First-principles data

crystal  symmetry  system  method  defect formation energy at mid-gap [eV]
Sr2MgH6  P-3m1, no. 164  substitutional Li impurity at the Sr site (LiSr), in equilibrium with the competing phases the host would decompose into  r2SCAN with HSE06 band edges  1.62